Calculated properties

With hybrid DFT (HSE06), we obtain for V_O in a-In-Ga-Zn-O (In:Ga:Zn = 1:3:6) (154-atom sample no. 5) (remark: a learned potential made the glass; not checked against measurements) a long-range migration barrier from the deepest site (charge +2) of 1.55 eV.
With r2SCAN+rVV10, we obtain for the reaction Si-CH3 + H2S → Si-SH + CH4 of one molecule with one Si-CH3 bond in Si27C18O45H54 model of organosilicate glass (SiCOH) with a methyl-to-silicon ratio of 2:3 (at one 1.84 Å bond picked for a low product, with the attacked Si bonded to 3 O and 1 C, and the leaving C to 3 H and 1 Si at angles of 110°, 111° and 111° to the bond) (remark: this method missed its lab check on reaction energies; the glass is a bond-switching model) a reaction energy (from the free gas and the empty glass, with the by-product removed to the gas, negative if favourable) of -0.73 eV.
With LDA on r2SCAN+rVV10 geometries, we obtain for tetragonal-phase (P4mm) BaTiO3(001) with SrO-terminated SrRuO3(001) top and bottom contacts shorted together (17 cation planes thick, ending in TiO2, cubic perovskite SrRuO3 strained to fit the film, abrupt single-domain model, with Hf in place of all the outermost cations at its top interface) (remark: not checked against measurements; a band edge may be pinned at the Fermi level; such voltages were far off in lab checks, mostly with the wrong sign) a built-in voltage (top electron barrier minus bottom, at zero displacement field) of -0.08 V.
Calculations on a Ti atom occupying an Al lattice site in zinc-blende aluminum phosphide (F-43m) (charge +1, no free-carrier scattering, 1e20 defects/cm³) with PBEsol (partly with r2SCAN force constants) + T-matrix and Boltzmann transport (remark: the same calculation in r2SCAN missed its lab check on dopants that give free carriers; the defect's scattering is probably a little low) yield a reduction of the lattice thermal conductivity at 300 K of 42 % and an added thermal resistivity at 300 K of 8.8 m K/kW.
Calculations on a Zn atom (bonded to 4 O at 1.91 to 1.97 Å) in indium zinc oxide (amorphous, 1 In per 1 Zn) (defect-free, quenched sample 4) with LAK on r2SCAN geometries (remark: such values missed their lab check; a learned potential made the glass) yield a quadrupole coupling C_Q of ⁶⁷Zn of 24.2 MHz.
With DFT (r2SCAN), we obtain for missing O atom near the interface of amorphous HfO2 with amorphous InGaZnO4 (1.9 Å into the amorphous HfO2 from interface 1, total charge +2, reaction: H in the O vacancy + H on a nearby anion → the vacancy + H2) (remark: one path at one site in one model; the reactants have a lower arrangement; not checked against measurements) a forward barrier of 0.46 eV and a reaction energy (final less initial state) of 0.02 eV.
Calculations on dissociative ionization of gas-phase SnCl2 by electron impact to give SnCl⁺ + Cl + 2e⁻ with CCSD(T)//ωB97X-D3(BJ) (remark: not checked against measurements) yield a thermochemical threshold energy at 0 K of 11.06 eV.
Calculations on methoxo(methyl)bis(methylcyclopentadienyl)hafnium adsorbed on a full inhibitor layer of 3-hexyne (bound by hexyne → C6H9* + ½ H2; 3.2 per nm²), less one molecule per cell, on clean (0001) surface of ruthenium (1.57 nm² cell, gas at 10 Pa) with transition-state theory on rev-vdW-DF2//r2SCAN+rVV10 (remark: not checked against measurements; with estimated vibrations) yield a log10 of the equilibrium fractional coverage by the intact molecule, ignoring reactions (250 °C) of -10.8.
With ωB97M-V without VV10//ωB97X-D3(BJ), we obtain for gaseous Ti(NH2)2(NMe2) (name: diamido(dimethylamido)titanium) (remark: not checked against measurements) a mean static electronic polarizability of 14.2 Å³.
Calculations on cyclo-CH2CH2CH2CHCH/IrAl(110) (Al/Ir termination) with r2SCAN+rVV10//rev-vdW-DF2 (remark: the same calculation in rev-vdW-DF2 missed its lab check) yield an adsorption energy (negative if bound) of -1.65 eV and a formation energy (against CH4(g) and H2(g)) of 3.77 eV.
Calculations on a Si dangling bond (backed by two O and one Ge) with added OH near the interface of SiO2 on Ge(001) (1.1 Å into the amorphous SiO2 from interface 2) with DFT (r2SCAN) (remark: one site in one model; shallow levels aren't counted; a lower structure may be missing) yield a stable charge across the gap of Ge of 0.00 e.
With B2GP-PLYP-D3(BJ)//ωB97X-D3(BJ), we obtain for the gas-phase dissociative ionization e⁻ + ZrCpBr2 → ZrBr2⁺ + Cp + 2 e⁻ (remark: not checked against measurements) a thermochemical threshold energy at 0 K of 12.07 eV.